DFT results

Compound; Space group; Case; Method; Cell length a [Å]; Lattice parameter c [Å]; D_calc [g/cc]; Average nearest-neighbour interatomic distance [Å]; Minimum distance from Se to its nearest neighbors [Å]; Longest center-to-vertex distance in the Se coordination polyhedron [Å]
trigonal Mo3S5Se3Sn; P3m1; uniaxially strained by -3% along [11-20]; PBE+D3(BJ); 3.303; 24.48; 5.886; 2.475; 2.518; 2.552